Q: What does DFT-r2SCAN give for selenium interfacial diffusion at the coincidence-lattice interface of Rh(111) against Al-terminated Al2O3(0001) in its α phase (commensurate 3:1 interface supercell, rotated 30°, Al2O3 strained -2.2%/-2.2%) (remark: this method missed its lab check; an idealized interface; the cell's two interfaces act on each other across the thin layer)?
A: The migration energy of the substitutional selenium–rhodium vacancy complex along [-101] is 1.44 eV and the migration energy of the substitutional selenium–rhodium vacancy complex along [1-21] is 1.44 eV.